Simulation summary

Formula	Symmetry	Method	Remark	Energy relative to the Pmn21 structure [meV/atom]
SnO	No. 225	LDA	doubtful: it includes the strain energy of another functional's geometry	346.2
HGaO2	No. 205	LDA	doubtful: it includes the strain energy of another functional's geometry	70.89